Simulation summary

* monolayer of MoS2, one impact of a neutral 75 eV Ar atom, incident along the normal, aimed at a point 0.1 Å from the highest atom, which is S, on a line that passes 0.10 Å from S at the top and 1.73 Å from Mo 1.6 Å below the top, slab at 0 K: r2SCAN molecular dynamics (remark: not checked against measurements; a longer run might end differently; one trajectory, not a mean) count of broken slab bonds among the remaining atoms after relaxation 0.00, number of new bonds in the slab between the atoms that remain, after relaxing 0.00
* rearranged form of amorphous Al2O3 with F, one impact of a neutral 25 eV H atom, incident along the normal, aimed at a point 0.1 Å from the highest Al atom, on a line that passes 0.84 Å from F 1.3 Å above the top and 0.10 Å from Al at the top, slab at 0 K: r2SCAN molecular dynamics (remark: not checked against measurements; one trajectory, not a mean; a learned potential made the glass) N_broken (slab bonds, final) 0.00